Simulation summary

CoFeNiO4 (No. 74), Zn substituting for Ni, 1 in 4 by HISS (remark: doubtful: the run may have ended in a false, metastable or unconverged electronic or spin state) -> total magnetization of the cell 24 Bohr magnetons
Ta13Mo3 (Amm2), neutral Ta vacancy (site 5 of 7), 32-atom cell by DFT (r2SCAN) -> maximum displacement of a host atom from its unrelaxed position 0.140 angstrom
PtNb2S6, neutral vacancy on the S sublattice (site 1 of 3) in a sheet, 27-atom cell, from the pure elements by WC -> formation energy 2.7 eV
Ge6S3Se2Te (Cm), P substituting for Se (site 2 of 2), 1 in 6 by DFT (PBEsol) -> lattice parameter a 12.78 angstrom, unit-cell edge length b 3.877 angstrom, lattice parameter c 11.12 angstrom, doped-site bond distance d_avg, averaged over the 6 nearest neighbours 2.637 angstrom, relative change in mean atomic volume -1.815 %
Au2Ag3Zn6(100) (No. 12), 12.5 Å film by DFT (r2SCAN) (remark: doubtful) -> WF 4.4 eV
Sc3Zn2Ga (No. 123), neutral vacancy on the Sc sublattice (next to 4 Ga and 4 Zn), 24-atom cell, from the pure elements by r²SCAN+D3(BJ)+SOC (remark: doubtful: it includes the strain energy of another functional's geometry) -> formation energy 2.4 eV
MoGaO4(110) (No. 109), 6.9 Å film by hybrid DFT (HSE06) (remark: doubtful: it includes the strain energy of another functional's geometry) -> γ_surf 1.0 J m-2
TiTa2Mo (No. 71), Zr substituting for Ta, 1 in 18 by r²SCAN+rVV10 (remark: doubtful: it includes the strain energy of another functional's geometry) -> substitutional energy 0.5 eV